Computed values

cubic ordered CsIn0.5Ga0.5F3 (space group Fm-3m)
functional: r²SCAN
net magnetic moment μ: 0.00 μB/atom

monoclinic Ca3 O8 P2 (space group P21/c)
functional: DD-r2SCANH
theoretical electronic band gap: 9.06 eV

triclinic O28 Si8 Sr1 Tc1 Y6 (space group P1)
functional: r²SCAN
crystal density: 4.09 g/cc
E_coh per atom: 6.68 eV atom⁻¹

tetragonal Ag1 Al1 Cd1 Mg1 S4 (space group I-4)
functional: r2SCAN+rVV10
net magnetic moment μ: 0.00 μB/atom

LiCd2Zn2AlS6 (space group P21)
functional: r2SCAN+rVV10
net magnetic moment μ: 0.00 μB/atom

rhombohedral Mo8 Nb14 Pd7 S32 Se8 (space group R3m)
functional: r²SCAN
remark: the magnetic order is undecided
net magnetic moment μ: 0.04 μB/atom

cubic Cu3 Mn4 Na1 O12 (space group Im-3), (301) surface
functional: r²SCAN
surface energy: 1.46 J m-2

orthorhombic Co2 Nb2 Ni1 Si3 Ti1 (space group Pnma), (001) surface, NM calculation
functional: r²SCAN
work function φ: 4.45 eV

hexagonal B2 Pa1 Tc3 (space group P6/mmm), (20-21) surface
functional: r²SCAN
surface energy: 2.25 J m-2

orthorhombic ordered In0.6Al0.4P (space group Imm2)
functional: HSE
net magnetic moment μ: 0.00 μB/atom

triclinic Ge1 O47 Zr24 (space group P1)
functional: r²SCAN
average volume per atom: 11.9 Å^3/atom

RbTaCO (space group P4/nmm)
functional: r²SCAN
average volume per atom: 17.6 Å^3/atom